{"formula": "In₄P₃As", "sg": "P-43m", "xc": "PBEsol", "formation energy [eV per atom]": -0.2}
{"formula": "Ga₂AlP₂Sb", "sg": "I-4m2", "xc": "r2SCAN", "formation energy [eV per atom]": -0.4}
{"formula": "Nb2W2CN", "sg": "P4mm", "xc": "PET-MAD-S 1.6 (machine-learned potential)", "formation energy [eV per atom]": -0.6}
{"formula": "SrGaSiH", "sg": "P3m1", "xc": "PET-OMat-S (machine-learned potential)", "formation energy [eV per atom]": -0.4}
{"formula": "Ti₂CuAl", "sg": "I4/mmm", "xc": "PBEsol", "formation energy [eV per atom]": -0.3}
{"formula": "YTiGe", "sg": "P4/nmm", "xc": "PBEsol", "formation energy [eV per atom]": -0.8}
{"formula": "NiCuRu", "sg": "P3m1", "xc": "RPBE", "remark": "doubtful: it includes the strain energy of another functional's geometry", "formation energy [eV per atom]": 0.2}
{"formula": "SnSi3", "sg": "P3m1", "xc": "RPBE", "formation energy [eV per atom]": 0.2}